RbHoO2 (space group R-3m)
functional: r²SCAN
rms displacement along one axis at 298 K (Rb): 0.104 Å
rms displacement along one axis at 298 K (Ho): 0.066 Å
rms displacement along one axis at 298 K (O): 0.080 Å

Bi10Ca2O17 (space group P1)
functional: r2SCAN and r2SCAN+rVV10
remark: signs depend on the cell's orientation
electrons' part of the Pockels coefficient (r11): 0.19 pm/V
electrons' part of the Pockels coefficient (r32): -0.05 pm/V
electrons' part of the Pockels coefficient (r52): 0.07 pm/V
electrons' part of the Pockels coefficient (r62): -0.21 pm/V
electrons' part of the Pockels coefficient (r31): 0.10 pm/V
electrons' part of the Pockels coefficient (r63): 0.06 pm/V

GaAgBaF6 (space group P312)
functional: r²SCAN
largest electrons' part of the Pockels coefficient: 0.09 pm/V

RuRhSrO6 (space group P312), at 300 K
functional: r²SCAN
median free path (heat carriers): 16 nm
median speed (heat carriers): 2.6 km/s
median lifetime (heat carriers): 6.7 ps